CsCl, slab model of the (001) surface, thickness ≈ 11 Å by DFT-PBE -> E_vac − E_CBM 1.16 eV
CdHgTe2, slab model of the (11-20) surface, ~7 Å slab cut parallel to the {110} planes of the cubic parent structure by DFT-PBEsol -> E_vac − E_CBM 4.15 eV